Simulation summary

PBEsol on r²SCAN+rVV10 geometries predicts that perovskite SrTiO3 with 4 Sr replaced by Ca in a supercell of 8 formula units (single quasirandom P1 structure, (111) thin film at a biaxial misfit strain of -2%, pseudocubic lattice parameters a ≤ b ≤ c) (remark: not checked against measurements) has a mean Z*_aa(Ti) of 7.03 e, a mean titanium dynamical effective charge along the b axis of 7.10 e, a mean Born effective charge Z*_cc of Ti of 7.22 e, a mean Z*_aa(O) of -3.17 e, a mean oxygen dynamical effective charge along the b axis of -3.20 e and a mean Born effective charge Z*_cc of O of -3.26 e.
PBEsol on r²SCAN+rVV10 geometries gives perovskite CaTiO3 with 1 Na for Ca and 1 Nb for Ti in 8 formula units (one quasi-random cell, stress-free, space group P1, pseudocubic axes a ≤ b ≤ c) (remark: not checked against measurements) a mean Z*_aa(Ti) of 6.94 e, a mean titanium dynamical effective charge along the b axis of 6.84 e, a mean Born effective charge Z*_cc of Ti of 6.65 e, a mean Z*_aa(Nb) of 7.89 e, a mean niobium dynamical effective charge along the b axis of 7.71 e and a mean Born effective charge Z*_cc of Nb of 7.83 e.
PBEsol on r²SCAN+rVV10 geometries gives perovskite-type BaTiO3 containing 2 K on Ba sites and 2 Nb on Ti sites per 8 formula units (a single stress-free quasirandom cell with Cm symmetry, pseudocubic lattice constants a ≤ b ≤ c) (remark: not checked against measurements) a mean Z*_aa(Ti) of 6.52 e, a mean titanium dynamical effective charge along the b axis of 6.52 e, a mean Born effective charge Z*_cc of Ti of 5.65 e, a mean Z*_aa(Nb) of 8.14 e, a mean niobium dynamical effective charge along the b axis of 8.14 e and a mean Born effective charge Z*_cc of Nb of 7.84 e.
PBEsol on r²SCAN+rVV10 geometries gives rutile TiO2 with 1 Ti replaced by Y and 1 by P in a supercell of 16 formula units (space group P1, lowest-energy configuration sampled, fully relaxed at zero pressure, a ≤ b in the parent rutile frame) (remark: not checked against measurements; the rutile cell can't hold a distortion that may lower it) a mean Z*_aa(Ti) of 5.62 e, a mean titanium dynamical effective charge along the b axis of 5.71 e, a mean Born effective charge Z*_cc of Ti of 7.05 e, a mean Z*_aa(Y) of 4.16 e, a mean yttrium dynamical effective charge along the b axis of 4.16 e and a mean Born effective charge Z*_cc of Y of 4.62 e.